A surface Rh atom (bonded to 9 Rh, and to 2 C of the adsorbate; 0.1 Å above the adsorbate-free surface's top heavy atom) beside intact adsorbed C2H2 on Rh(111) (clean surface) (coverage = 1.01/nm2) was studied in r²SCAN+rVV10, where its smallest bonded Rh–Rh distance equals 2.67 Å, its longest Rh–Rh bond equals 2.75 Å and its surface–adsorbate Rh–C bond length equals 2.14 Å.